{"compound": "4H-silicon carbide", "system": "Be_Si–B_Si pair, 4H polytype, charge -1, on the Si site with 4 C at 1.89 to 1.90 Å, atom: B with 4 C at 1.61 to 1.96 Å, part of the defect", "method": "PBEsol ΔSCF on r2SCAN geometries", "remark": "such values missed their lab check, which had only other elements", "B 1s core-level binding energy shift relative to substitutional B on the Si site in charge state -1 [eV]": 0.08}
{"compound": "adsorbate-free Al(111)", "system": "B atom (in B2H5; bonded to 3 H and B, and to Al of the surface) of the adsorbed product of the step B2H6 → H* + B2H5* (B2H6 dissociates at its B-H bond), areal coverage of 0.91 per square nanometer", "method": "RPBE ΔSCF on r2SCAN+rVV10 geometries", "remark": "not checked against measurements; the product may have lower forms", "vacuum-referenced B 1s binding-energy shift (work function of the adsorbate-free surface added) vs. gas-phase B₂H₆ (B bonded to 4 H and B) [eV]": -3.67}
{"compound": "α-cristobalite SiO₂(101) surface with 4.9 OCH₃ groups per nm²", "system": "B atom (in BCl2; bonded to 2 Cl, and to O of the surface) of reacted BCl3 (split into BCl2 (on O) and CH3Cl (with CH3 from the slab, with no bond to the surface)), areal coverage of 0.61 per square nanometer", "method": "PBEsol ΔSCF on r2SCAN+rVV10 geometries", "remark": "not checked against measurements; other products may be lower", "B 1s CLS relative to B coordinated to 3 Cl in an isolated BCl₃ molecule [eV]": -1.92}
{"compound": "hafnon (hafnium silicate)", "system": "P_Si–B_Si pair, charge 0, atom: B with 4 O at 1.50 to 1.51 Å, part of the defect", "method": "HSE06 ΔSCF on r2SCAN geometries", "remark": "such values missed their lab check, which had only other elements", "B 1s core-level binding energy shift relative to substitutional B on the Si site in charge state -1 [eV]": 0.29}
{"compound": "AlN(0001), with three F for every four top Al atoms", "system": "B atom (bonded to 3 Cl, and to F of the surface) of intact adsorbed BCl3, coverage 1.00 per nm²", "method": "HSE06 ΔSCF on r2SCAN+rVV10 geometries", "remark": "not checked against measurements; the slab has an unscreened polarization field; a bond of the surface opens", "B 1s CLS relative to B coordinated to 3 Cl in an isolated BCl₃ molecule [eV]": 0.48}
{"compound": "h-boron nitride", "space_group": "P6₃/mmc", "system": "O_N–N_B pair, at the measured lattice, charge +1, atom: B with 1 O at 1.38 Å and 2 N at 1.43 to 1.46 Å, 1.4 Å from the defect", "method": "r2SCAN ΔSCF", "remark": "such values missed their lab check, which had only other elements", "ΔE_B(B 1s) relative to the perfect crystal [eV]": 1.65, "initial-state term of ΔE_B(B 1s) (defective minus perfect crystal) [eV]": 1.51, "final-state term of the B 1s CLS (referenced to the defect-free bulk) [eV]": 0.14}
{"compound": "clean amorphous Al₂O₃", "system": "B atom (bonded to 3 Cl, and to O of the surface) of intact adsorbed BCl3, areal coverage of 0.90 per square nanometer", "method": "PBEsol ΔSCF on r2SCAN+rVV10 geometries", "remark": "not checked against measurements; one small patch, and a learned potential made the glass; at best metastable, as a reacted form is lower; a bond of the surface opens", "B 1s CLS relative to B coordinated to 3 Cl in an isolated BCl₃ molecule [eV]": -0.83}